First-principles data

Calculations on InGa2Al2As5 [Imm2] with DFT (PBEsol) yield a computed band gap Eg of 0.65 eV.

With r2SCAN+SOC, we obtain for CsAu₂F₃ [Immm] (remark: doubtful: the gap is so narrow that the bands may be crossed or inverted) a computed min. direct gap of 0.831 eV.

Calculations on Li₃AgIn₂Cl₆ [C2] with HSE06 hybrid DFT yield a computed band gap Eg of 3.62 eV.

Calculations on CuCrO2 [Cmcm] (at 3 GPa) with HSE06 hybrid DFT yield a computed band gap Eg of 3.25 eV. In experiments on CuCrO2 (R-3m) at ambient pressure, the band gap is 3.2 eV.

Calculations on RbBrCl₂ [R-3m] (using the CsBrCl₂ cell parameters) with PBE0 yield a computed band gap Eg of 4.51 eV.

Calculations on Ca₃Zn₂Ga [P4/mmm] with HSE06 hybrid DFT yield a mean atomic volume of 25.3 Å3/atom.

Calculations on Al₂S₂Se [I4₁md] with DFT (PBEsol) yield a static relative permittivity of 7.4.

With evGW@r2SCAN, we obtain for GeSi₂ [P-3m1] a computed band gap Eg of 1.11 eV.